Computed values

CaSeO3 (space group P21/c), -0.75% biaxial strain in the (010) plane by r2SCAN -> effective mass of electrons 1.35 m₀